Calculated properties

Formula & System & Theory & Remark & Surface excess stress per side of the slab, parallel to the 5.16 Å cell axis (negative if compressive) [N/m] & Surface excess stress per side of the slab, at right angles to the 5.16 Å cell axis (negative if compressive) [N/m] & abs. excess shear stress (per face, along the 5.16 Å cell axis) [N/m] \\
\hline
vacuum-separated HfO$_2$ (100) slab containing 8 cation planes and constructed from the tetragonal structure (space group P42/nmc) & indexed on a 3.6 × 3.6 × 5.2 Å cell, bare & r²SCAN+rVV10 & not checked against measurements; the film left that phase as it relaxed, and what it became depends on the search & -7.76 & 10.72 & 0.04 \\